crystal & symmetry & system & theory & remark & result & measured \\
\hline
BeHg$_{4}$S$_{3}$Te$_{2}$ & R3m & - & r²SCAN & - & density 7.078 g/cm³; mean distance to the nearest neighbour 2.543 Å; lattice constant a 4.220 Å; lattice constant c 53.07 Å; mean distance from the Hg site to its 4 nearest neighbours 2.660 Å & - \\
ordered In$_{0.5}$Al$_{0.5}$ & P-1 & at the lattice parameters of InSn & GGA-PBEsol & - & mean distance to the nearest neighbour 3.206 Å; mean distance from the Al site to its 12 nearest neighbours 3.335 Å & - \\
Mg$_{2}$Cd$_{2}$Se$_{3}$S & P1 & - & SCAN+rVV10 & - & energy of formation -1.0 eV per atom & - \\
NbCoSi & P4/nmm & - & HSE & - & energy of formation -0.6 eV per atom & - \\
Ta$_{2}$CrMnCo$_{2}$ & C2/m & - & PBEsol+SOC & - & computed band gap 0.0 eV & - \\
Zr$_{3}$NbN$_{2}$ & Amm2 & - & MS-PBEl & doubtful: it includes the strain energy of another functional's geometry & energy of formation -1.1 eV per atom & - \\
Sc4As3S & Cmmm & - & MACE-MPA-0 (machine-learned potential) & - & volume 20 Å³ per atom & - \\
CsMgAgSe$_{2}$ & Cmme & - & GGA-PBEsol & - & shear modulus (Hill average) 9.76 GPa; Young's modulus (Hill average) 25.28 GPa; highest zone-centre vibration of the computed cell 336.2 cm⁻¹; Poisson's ratio (Hill average) 0.295; longitudinal speed of sound in a polycrystal 2.636 km/s; transverse speed of sound in a polycrystal 1.422 km/s & - \\
cubic zinc peroxide & - & - & HSE & - & lattice constant a 4.885 Å; density 5.548 g/cm³; mean distance to the nearest neighbour 1.670 Å; mean distance from Zn to its 6 nearest neighbours 2.109 Å & a = 4.871 Å (cubic, X-ray diffraction), density = 5.6 g/cm³ (cubic, X-ray density, Z = 4) \\
Ba$_{2}$SiSe$_{5}$ & Cm & - & optB88-vdW & - & mean electron mass 0.87 electron masses & - \\
AlGa$_{5}$Te$_{6}$ & Cm & - & LDA & - & mean electron mass 0.13 electron masses & - \\
BaGa$_{2}$Sb & P4mm & - & PET-OMat-S (machine-learned potential) & - & bulk modulus 31 GPa & - \\
InPS3Se & P1 & +3% uniaxial strain along [001] & GGA-PBEsol & - & computed band gap 1.9 eV & - \\
MgZn7SSe7 & P3m1 & - & GGA-PBEsol & - & lowest optical phonon at the zone centre (negative if imaginary) 22.78 cm⁻¹ & - \\
TiPt$_{2}$ & I4/mmm & at the lattice parameters of HfPt$_{2}$ & GGA-PBEsol & - & density of states within about 0.2 eV of the Fermi level 0.861 states/eV per atom; mean Fermi velocity 2.659 10⁵ m/s; Drude plasma energy (mean over directions) 4.068 eV; Drude plasma energy (in the basal plane) 4.449 eV; Drude plasma energy (along c) 3.171 eV; resistivity times mean free path, ρλ (mean over directions) 12.89 10⁻¹⁶ Ω m² & - \\
LaNdIn$_{2}$O$_{2}$ & Imma & - & SevenNet-0 (machine-learned potential) & - & energy of formation -2.1 eV per atom & - \\